{"compound": "the reaction CHNH2* → CHNH* + H* on Si-terminated tetragonal MoSi2(112)", "method": "optB88-vdW//rev-vdW-DF2", "remark": "the same calculation in rev-vdW-DF2 missed its lab check; the surface itself rearranges", "transition-state energy relative to the adsorbed reactant [eV]": 1.00}
{"compound": "reaction Mo(CH2CHCH2)Cp(CO)2* → Mo(cyclo[CCHCHCHCH])(CH2CHCH2)(CO)2* + H* on Mo(110)", "method": "optB88-vdW//rev-vdW-DF2", "remark": "the same calculation in rev-vdW-DF2 missed its lab check; it probably has a faster way to split", "transition-state energy relative to the adsorbed reactant [eV]": 1.05, "ETS relative to the gas-phase reactant [eV]": -3.81}
{"compound": "reaction Ru(C2H5)Cp(CO)2* → Ru(cyclo[CCHCHCHCH])(C2H5)(CO)2* + H* on Ru(0001) precovered with 5.0 C2H5 per nm²", "system": "lateral cell area: 1.59 nm²", "method": "rev-vdW-DF2", "remark": "this method missed its lab check on clean surfaces' barriers; the layer rearranges into a higher form than its reference, and a lower one may exist; the search may have missed a lower arrangement of the layer", "transition-state energy relative to the adsorbed reactant [eV]": 0.47, "ETS relative to the gas-phase reactant [eV]": -0.67}
{"compound": "the reaction N2* → 2 N* on Rh(111) precovered with 7.0 Cl per nm²", "system": "1.01 nm² cell", "method": "optB88-vdW//rev-vdW-DF2", "remark": "the same calculation in rev-vdW-DF2 missed its lab check on clean surfaces' barriers; the layer rearranges into a higher form than its reference, and a lower one may exist", "transition-state energy relative to the adsorbed reactant [eV]": 3.36, "ETS − E(separately adsorbed products) [eV]": 2.09, "ETS relative to the gas-phase reactant [eV]": 3.21}